Simulation summary

Calculations on a surface O atom (bonded to H and Si, and to Al of the adsorbate; donating an H bond to O; level with the adsorbate-free surface's top heavy atom) beside intact adsorbed AlMe2(OiPr) on α-quartz SiO2(0001) surface at a geminal hydroxyl coverage of 9.7 nm⁻² (0.70 nm⁻² coverage) with PBEsol ΔSCF on r2SCAN+rVV10 geometries (remark: its lab check passed, but had no case like this) yield an EB(O 1s) (adsorbate-free surface E_vac = 0, calibrated to one experimental line) of 538.90 eV and an oxygen 1s core-electron binding energy shift (ΔCEBE) from the same level in the substrate of 0.92 eV.